Computed values

1. B4N3P (Cm), -0.5% biaxial strain in the (001) plane: GW (G0W0 from r2SCAN) computed bandgap 2.0 eV
2. trigonal AlY$_2$LuO$_6$ (P3m1): AM05 computed bandgap 3.3 eV
3. Zr2CrZn3 (R-3m): WC computed bandgap 0.0 eV
4. wurtzite MgTe (P6$_3$mc), sheared by +1.5% between the [11$\bar{2}$0] and [0001] axes: WC computed bandgap 2.2 eV [observed: unstrained MgTe (β, wurtzite, P63mc): band gap = 3.49 eV (direct)]
5. Na3Sr3AsSb2 (P-62m), on the lattice of Na3Ba3AsSb2: hybrid DFT (HSE06) computed bandgap 1.2 eV
6. β-cristobalite-type GeO$_2$ (I$\bar{4}$2d), biaxially strained by +3% in the (001) plane: hybrid DFT (HSE06) computed bandgap 5.7 eV [observed: unstrained GeO2 (rutile, P42/mnm): optical gap = 5.35 eV (direct-allowed transition)]
7. CsK2Bi (Fm-3m), on the lattice of CsK2Sb: DFT (LDA) computed bandgap 0.9 eV
8. monoclinic Ge$_3$Si$_6$C (Cm): hybrid DFT (HSE06) computed bandgap 0.6 eV
9. orthorhombic Ca$_2$CO$_4$ (Pnma): RS-DDH computed bandgap 7.0 eV
10. orthorhombic TlHIBr (Ima2): DFT (PBEsol) computed bandgap 1.7 eV
11. rhombohedral Ga$_3$B$_2$As$_5$ (R3m): hybrid DFT (HSE06) computed bandgap 0.8 eV
12. orthorhombic BAl$_2$InN$_3$P (Amm2): HSE12s computed bandgap 1.1 eV
13. trigonal RuAl$_5$ (P$\bar{3}$m1): DFT (LDA) computed bandgap 0.0 eV
14. trigonal Hf$_2$NbC$_3$ (P$\bar{3}$m1), uniaxial [0001] strain of +1.6%, laterally clamped: hybrid DFT (HSE06) computed bandgap 0.0 eV
15. triclinic MgGaAlSe$_3$Te (P1): DD-r2SCANH computed bandgap 3.3 eV
16. orthorhombic CaLaNi$_2$Si$_4$ (Amm2), at 6 GPa: OFR2 computed bandgap 0.0 eV
17. tetragonal FePdCu$_2$ (P4mm), uniaxial strain ∥ [100]: +2%: WC computed bandgap 0.0 eV
18. tetragonal W$_2$RuAl (I4/mmm): hybrid DFT (HSE06) computed bandgap 0.0 eV
19. Ba2SrS3 (Immm): hybrid DFT (HSE06) computed bandgap 3.2 eV
20. TaNbCo3Cu (R3m), +3% biaxial strain in the (0001) plane: DFT (r2SCAN) computed bandgap 0.0 eV
21. rhombohedral VCr$_3$S$_6$ (R$\bar{3}$): evGW0@r2SCAN (remark: not the ground state) computed bandgap 1.2 eV
22. trigonal Sr$_2$SF$_2$ (P$\bar{3}$m1): AM05 computed bandgap 3.6 eV
23. 1T-NbTe$_2$: HSE06+D3(BJ) computed bandgap 0.0 eV [observed: NbTe2 (C2/m): band gap = 0 eV (a metal, no gap)]
24. monoclinic MgZn$_4$Se$_3$Te$_2$ (Cm): HISS+SOC computed bandgap 2.4 eV
25. monoclinic HfTiWSi$_6$ (P2): optB88-vdW computed bandgap 0.0 eV
26. tetragonal Ta$_2$Nb$_2$Fe (I4/mmm): HISS computed bandgap 0.0 eV
27. NaHS (R3m): HSEsol computed bandgap 4.2 eV
28. tetragonal AgIn$_5$S$_4$Se$_4$ (P$\bar{4}$2m): hybrid DFT (HSE06) computed bandgap 1.2 eV
29. trigonal TlGa$_2$Al$_3$As$_6$ (P3m1): SOGGA (remark: doubtful: the gap is so narrow that the bands may be crossed or inverted) computed bandgap 0.0 eV
30. orthorhombic IrRhIn$_2$ (Pmmm): DFT (r2SCAN) computed bandgap 0.0 eV
31. tetragonal YNiHgSn$_2$ (I$\bar{4}$m2): LDA (VWN) computed bandgap 0.0 eV
32. cubic Ni$_2$AuPb (Fm$\bar{3}$m): DFT (PBEsol) computed bandgap 0.0 eV